Calculated properties

crystal; space group; system; theory; remark; result
MnFeNi2; Imm2; +0.5% biaxial strain in the (100) plane; GGA-PBEsol; -; "longest Mn bond length in the first coordination shell 2.510 Å; ε_zz (z normal to the (100) plane) -0.480 %"
Mn2FeCo; Pmm2; -2% uniaxial strain along [001]; GGA-PBE; doubtful; "longest Mn bond length in the first coordination shell 2.486 Å; mean transverse strain ε_trans 0.504 %"
Mn2Fe3Ni7; Fmmm; -; GGA-PBEsol; -; longest Mn bond length in the first coordination shell 2.552 Å
HgMnSSe; Cm, no. 8; +3% (001) biaxial strain; GGA-PBEsol; -; "longest Mn bond length in the first coordination shell 2.538 Å; ε_zz (z normal to the (001) plane) -2.801 %"
MnFeNi6; Cmmm, no. 65; +3% (001) biaxial strain; GGA-PBEsol; -; "longest Mn bond length in the first coordination shell 2.565 Å; ε_zz (z normal to the (001) plane) -3.449 %"
MnNi2Zn; Pmmm, no. 47; -; GGA-PBE; -; longest Mn bond length in the first coordination shell 3.191 Å
Mn2CoO3; Immm, no. 71; -1.6% (001) biaxial strain; GGA-PBEsol; -; "longest Mn bond length in the first coordination shell 2.133 Å; ε_zz (z normal to the (001) plane) 2.021 %"
V3Mn3Sn2; Amm2, no. 38; -0.8% (001) biaxial strain; GGA-PBEsol; -; "longest Mn bond length in the first coordination shell 2.773 Å; ε_zz (z normal to the (001) plane) 0.823 %"